Calculated properties

## BeTe<sub>4</sub>Zn<sub>3</sub> (P-4m2, No. 115), biaxially strained by +1.2% in the (100) plane
DFT-HSE06 results
theoretical lowest direct bandgap: 2.461 eV

## Al<sub>5</sub>As<sub>4</sub>In<sub>2</sub>P<sub>3</sub> (R3m, No. 160), uniaxial ε_[0001] = -4.5%, ε<sub>⊥</sub> = 0
DFT-PBEsol results
static k value: 11.7